Calculated properties

NiFe7B4 in Cmm2 by PET-OMat-S (machine-learned potential) → polycrystalline shear modulus in the Voigt-Reuss-Hill approximation 119.6 GPa, modulus of elasticity (Hill average) 305.9 GPa, ν (Hill average) 0.279, polycrystalline longitudinal sound velocity 7.183 km s⁻¹, polycrystalline transverse sound velocity 3.974 km s⁻¹, elastic-constant Debye temperature T_D 633.5 K